{"compound": "HgZn4SSe4", "space_group": "No. 160", "system": "(10-10) plane strained biaxially by -1%", "method": "r²SCAN", "energy relative to the unstrained cell [meV/atom]": 1.600, "mean in-plane stress, positive in tension [GPa]": -1.109}
{"compound": "PdNiSb", "space_group": "F-43m", "method": "LDA", "volume [Å³/atom]": 16.3}
{"compound": "SrCaMgPAs", "space_group": "No. 36", "system": "at 0.5 GPa", "method": "HSE06", "longest distance from Sr to its first shell of neighbours [Å]": 3.727, "change in volume [%]": -1.093}
{"compound": "Ca3Al2As4", "space_group": "No. 15", "method": "HSE06", "remark": "without LO-TO splitting", "highest zone-center phonon [cm-1]": 371}
{"compound": "Zr3Si5", "space_group": "No. 189", "method": "LAK", "density of states within about 0.2 eV of the Fermi level [states/eV per atom]": 0.508}
{"compound": "Cu2GeSSe2", "space_group": "No. 36", "method": "mBJ", "electron effective mass [m_e]": 0.14}
{"compound": "BeCdPb2Bi4", "space_group": "No. 82", "method": "PBEsol", "elastic constant C33 [GPa]": 49.97, "elastic constant C44 [GPa]": 15.86, "Poisson's ratio (Hill average)": 0.359, "longitudinal speed of sound in a polycrystal [km/s]": 2.556, "transverse speed of sound in a polycrystal [km/s]": 1.197, "elastic Debye temperature [K]": 122.7}
{"compound": "AuSi2P3", "space_group": "No. 44", "method": "r²SCAN", "density [g/cm³]": 5.016, "mean distance to the nearest neighbour [Å]": 2.260, "lattice constant a [Å]": 3.738, "lattice constant b [Å]": 11.24, "lattice constant c [Å]": 5.455, "mean distance from the Au site to its 4 nearest neighbours [Å]": 2.419}